Computed values

crystal	symmetry	case	functional	result
Sc₂AsSe	R-3m, No. 166	spin-orbit: if heavy	r2SCAN meta-GGA	ρph(300 K) along the best-conducting direction (r2SCAN, SOC-corrected where applicable) 17.68 μΩ·cm; resistivity along the most resistive direction divided by that along the least resistive (r²SCAN, any spin-orbit correction included) 1.25; electron-phonon resistivity at 77 K in the Ziman approximation 2.24 μΩ·cm; temperature coefficient of the phonon-limited resistivity at 300 K (r2SCAN, with any spin-orbit correction) 0.377 % per K; Drude relaxation time at 300 K (r2SCAN, with any spin-orbit correction) 12.4 fs; r2SCAN plasma energy including any spin-orbit correction 4.57 eV
Y₃C₂	R-3m, No. 166	spin-orbit: if heavy	r2SCAN meta-GGA	ρph(300 K) along the best-conducting direction (r2SCAN, SOC-corrected where applicable) 21.03 μΩ·cm; resistivity along the most resistive direction divided by that along the least resistive (r²SCAN, any spin-orbit correction included) 20.03; phonon contribution to the resistivity at 77 K from Ziman's formula with the r2SCAN functional and any spin-orbit coupling (SOC) correction 3.31 μΩ·cm; temperature coefficient of the phonon-limited resistivity at 300 K (r2SCAN, with any spin-orbit correction) 0.412 % per K; Drude relaxation time at 300 K (r2SCAN, with any spin-orbit correction) 38.8 fs; plasma energy ħω_p (r2SCAN) 2.03 eV
Y3C12P2	R-3m	spin-orbit: if heavy	r2SCAN meta-GGA	ρph(300 K) along the best-conducting direction (r2SCAN, SOC-corrected where applicable) 12.11 μΩ·cm; resistivity along the most resistive direction divided by that along the least resistive (r²SCAN, any spin-orbit correction included) 2.60; phonon contribution to the resistivity at 77 K from Ziman's formula with the r2SCAN functional and any spin-orbit coupling (SOC) correction 1.83 μΩ·cm; temperature coefficient of the phonon-limited resistivity at 300 K (r2SCAN, with any spin-orbit correction) 0.447 % per K; Drude relaxation time at 300 K (r2SCAN, with any spin-orbit correction) 20.1 fs; r2SCAN plasma energy including any spin-orbit correction 4.00 eV
Ti2Mo9Tc	P-3m1	spin-orbit: if heavy	r2SCAN meta-GGA	ρph(300 K) along the best-conducting direction (r2SCAN, SOC-corrected where applicable) 6.90 μΩ·cm; resistivity along the most resistive direction divided by that along the least resistive (r²SCAN, any spin-orbit correction included) 1.18; electron-phonon resistivity at 77 K in the Ziman approximation 0.75 μΩ·cm; temperature coefficient of the phonon-limited resistivity at 300 K (r2SCAN, with any spin-orbit correction) 0.385 % per K; Drude relaxation time at 300 K (r2SCAN, with any spin-orbit correction) 17.3 fs; r2SCAN plasma energy including any spin-orbit correction 6.25 eV
Nb₃CuB₃	Cmcm, No. 63	spin-orbit: if heavy	r2SCAN meta-GGA	ρph(300 K) along the best-conducting direction (r2SCAN, SOC-corrected where applicable) 13.81 μΩ·cm; resistivity along the most resistive direction divided by that along the least resistive (r²SCAN, any spin-orbit correction included) 1.27; phonon contribution to the resistivity at 77 K from Ziman's formula with the r2SCAN functional and any spin-orbit coupling (SOC) correction 1.02 μΩ·cm; temperature coefficient of the phonon-limited resistivity at 300 K 0.461 % per K; Drude relaxation time at 300 K (r2SCAN, with any spin-orbit correction) 21.8 fs; r2SCAN plasma energy including any spin-orbit correction 3.78 eV
SrMg₃Zn₂	P6/mmm, No. 191	-	r2SCAN meta-GGA	ρph(300 K) along the best-conducting direction (r2SCAN, SOC-corrected where applicable) 14.71 μΩ·cm
Pd6SiSe2	P-62m	spin-orbit: if heavy	r2SCAN meta-GGA	ρph(300 K) along the best-conducting direction (r2SCAN, SOC-corrected where applicable) 82.64 μΩ·cm; resistivity along the most resistive direction divided by that along the least resistive (r²SCAN, any spin-orbit correction included) 1.70; phonon contribution to the resistivity at 77 K from Ziman's formula with the r2SCAN functional and any spin-orbit coupling (SOC) correction 25.86 μΩ·cm; temperature coefficient of the phonon-limited resistivity at 300 K (r2SCAN, with any spin-orbit correction) 0.341 % per K; Drude relaxation time at 300 K (r2SCAN, with any spin-orbit correction) 4.0 fs; r2SCAN plasma energy including any spin-orbit correction 3.29 eV
Mg₄RhPd	I422, No. 97	spin-orbit: if heavy	r2SCAN meta-GGA	ρph(300 K) along the best-conducting direction (r2SCAN, SOC-corrected where applicable) 4.51 μΩ·cm; resistivity along the most resistive direction divided by that along the least resistive (r²SCAN, any spin-orbit correction included) 2.26; phonon contribution to the resistivity at 77 K from Ziman's formula with the r2SCAN functional and any spin-orbit coupling (SOC) correction 0.83 μΩ·cm; temperature coefficient of the phonon-limited resistivity at 300 K (r2SCAN, with any spin-orbit correction) 0.367 % per K; τ_Drude(300 K) 23.8 fs; plasma energy ħω_p (r2SCAN) 6.09 eV
NbVTc₂	Fm-3m, No. 225	spin-orbit: if heavy	r2SCAN meta-GGA	ρph(300 K) along the best-conducting direction (r2SCAN, SOC-corrected where applicable) 9.81 μΩ·cm; resistivity along the most resistive direction divided by that along the least resistive (r²SCAN, any spin-orbit correction included) 1.00; phonon contribution to the resistivity at 77 K from Ziman's formula with the r2SCAN functional and any spin-orbit coupling (SOC) correction 1.01 μΩ·cm; temperature coefficient of the phonon-limited resistivity at 300 K (r2SCAN, with any spin-orbit correction) 0.386 % per K; Drude relaxation time at 300 K (r2SCAN, with any spin-orbit correction) 23.1 fs; r2SCAN plasma energy including any spin-orbit correction 4.65 eV
Ti₃SiN₂	P6₃/mmc, No. 194	spin-orbit: if heavy	r2SCAN meta-GGA	ρph(300 K) along the best-conducting direction (r2SCAN, SOC-corrected where applicable) 49.36 μΩ·cm; resistivity along the most resistive direction divided by that along the least resistive (r²SCAN, any spin-orbit correction included) 1.24; phonon contribution to the resistivity at 77 K from Ziman's formula with the r2SCAN functional and any spin-orbit coupling (SOC) correction 3.96 μΩ·cm; temperature coefficient of the phonon-limited resistivity at 300 K (r2SCAN, with any spin-orbit correction) 0.447 % per K; τ_Drude(300 K) 9.2 fs; plasma energy ħω_p (r2SCAN) 3.17 eV
Ti₃BeB₅	P-62m, No. 189	spin-orbit: if heavy	r2SCAN meta-GGA	ρph(300 K) along the best-conducting direction (r2SCAN, SOC-corrected where applicable) 6.92 μΩ·cm; resistivity along the most resistive direction divided by that along the least resistive (r²SCAN, any spin-orbit correction included) 1.61; phonon contribution to the resistivity at 77 K from Ziman's formula with the r2SCAN functional and any spin-orbit coupling (SOC) correction 0.23 μΩ·cm; temperature coefficient of the phonon-limited resistivity at 300 K 0.533 % per K; Drude relaxation time at 300 K (r2SCAN, with any spin-orbit correction) 29.8 fs; r2SCAN plasma energy including any spin-orbit correction 4.56 eV
Ni2GaAs	Pmn21	spin-orbit: if heavy	r2SCAN meta-GGA	ρph(300 K) along the best-conducting direction (r2SCAN, SOC-corrected where applicable) 14.52 μΩ·cm; resistivity along the most resistive direction divided by that along the least resistive (r²SCAN, any spin-orbit correction included) 1.06; phonon contribution to the resistivity at 77 K from Ziman's formula with the r2SCAN functional and any spin-orbit coupling (SOC) correction 2.32 μΩ·cm; temperature coefficient of the phonon-limited resistivity at 300 K (r2SCAN, with any spin-orbit correction) 0.363 % per K; Drude relaxation time at 300 K (r2SCAN, with any spin-orbit correction) 17.2 fs; r2SCAN plasma energy including any spin-orbit correction 4.35 eV
CoBe₄	I4/m, No. 87	spin-orbit: if heavy	r2SCAN meta-GGA	ρph(300 K) along the best-conducting direction (r2SCAN, SOC-corrected where applicable) 23.79 μΩ·cm; resistivity along the most resistive direction divided by that along the least resistive (r²SCAN, any spin-orbit correction included) 1.08; phonon contribution to the resistivity at 77 K from Ziman's formula with the r2SCAN functional and any spin-orbit coupling (SOC) correction 2.06 μΩ·cm; temperature coefficient of the phonon-limited resistivity at 300 K (r2SCAN, with any spin-orbit correction) 0.450 % per K; Drude relaxation time at 300 K (r2SCAN, with any spin-orbit correction) 10.1 fs; r2SCAN plasma energy including any spin-orbit correction 4.47 eV
Sc₂AlN	P6₃/mmc, No. 194	spin-orbit: if heavy	r2SCAN meta-GGA	ρph(300 K) along the best-conducting direction (r2SCAN, SOC-corrected where applicable) 26.65 μΩ·cm; resistivity along the most resistive direction divided by that along the least resistive (r²SCAN, any spin-orbit correction included) 3.80; phonon contribution to the resistivity at 77 K from Ziman's formula with the r2SCAN functional and any spin-orbit coupling (SOC) correction 5.51 μΩ·cm; temperature coefficient of the phonon-limited resistivity at 300 K (r2SCAN, with any spin-orbit correction) 0.375 % per K; Drude relaxation time at 300 K (r2SCAN, with any spin-orbit correction) 7.8 fs; r2SCAN plasma energy including any spin-orbit correction 4.22 eV
Sc3GaN	Pm-3m	spin-orbit: if heavy	r2SCAN meta-GGA	ρph(300 K) along the best-conducting direction (r2SCAN, SOC-corrected where applicable) 22.03 μΩ·cm; resistivity along the most resistive direction divided by that along the least resistive (r²SCAN, any spin-orbit correction included) 1.00; phonon contribution to the resistivity at 77 K from Ziman's formula with the r2SCAN functional and any spin-orbit coupling (SOC) correction 1.85 μΩ·cm; temperature coefficient of the phonon-limited resistivity at 300 K (r2SCAN, with any spin-orbit correction) 0.418 % per K; Drude relaxation time at 300 K (r2SCAN, with any spin-orbit correction) 23.0 fs; r2SCAN plasma energy including any spin-orbit correction 3.11 eV
NiCu₄Zn₄	I4/mmm, No. 139	spin-orbit: if heavy	r2SCAN meta-GGA	ρph(300 K) along the best-conducting direction (r2SCAN, SOC-corrected where applicable) 4.57 μΩ·cm; resistivity along the most resistive direction divided by that along the least resistive (r²SCAN, any spin-orbit correction included) 1.14; electron-phonon resistivity at 77 K in the Ziman approximation 0.85 μΩ·cm; temperature coefficient of the phonon-limited resistivity at 300 K (r2SCAN, with any spin-orbit correction) 0.356 % per K; Drude relaxation time at 300 K (r2SCAN, with any spin-orbit correction) 14.7 fs; r2SCAN plasma energy including any spin-orbit correction 8.18 eV